| Formula | Space group | Functional | Result |
|---|---|---|---|
| Y2Rh5SnB2 | P4/mbm | DFT (r2SCAN) | unscreened plasma energy of free electrons 3.29 eV; least unscreened plasma energy over polarisations 1.42 eV; lowest plasmon 12.86 eV; sunlight absorbed by an opaque piece 48 %; daylight through a 10 nm film 25 %; width of hyperbolic range 0.00 eV |
| YRhPt2 | P4/mmm | DFT (r2SCAN) | plasma frequency 5.51 eV; rms Fermi velocity 4.56 ×10⁵ m/s; resistivity times mean free path 8.05 ×10⁻¹⁶ Ω m²; lowest plasma frequency 5.40 eV; highest plasma frequency 5.56 eV; resistivity times mean free path along best axis 7.85 ×10⁻¹⁶ Ω m² |
| Ca2PdSi3 | Fmmm | DFT (r2SCAN) | mean interband ε2 from 800 to 2500 nm 17 |
| C16H10CdCl2N10S2 | P-1 | r2SCAN+rVV10 shifted to the HSE06 gap | refractive index at 589 nm (at 30° from b) 1.57; refractive index at 589 nm (nearly perpendicular to the ab plane) 1.95; refractive index at 589 nm (at 31° from a) 2.07 |
| TlAcS2 | R-3m | r2SCAN+rVV10 shifted to the HSE06 gap | onset of direct absorption at 1 per μm 3.31 eV; calculated onset above band gap 0.46 eV; onset of direct absorption at 10 per μm 3.92 eV; direct absorption at 589 nm 0.00 per μm; efficiency of an ideal solar cell 0.5 μm thick by direct absorption 3.4 % |
| BaZnFeF7 | P2_1/c | r2SCAN+U | net moment 0.00 μB per atom |
| Ca3AlN3 | Cmcm | hybrid DFT (HSE06) | calculated band gap 1.06 eV |
| MgZr3N | Cmcm | DFT (r2SCAN) | unscreened plasma energy of free electrons 2.91 eV; least unscreened plasma energy over polarisations 1.90 eV; lowest plasmon 14.89 eV; plasmonic quality −ε1/ε2 at 633 nm 0.11; sunlight absorbed by an opaque piece 46 %; daylight through a 10 nm film 27 % |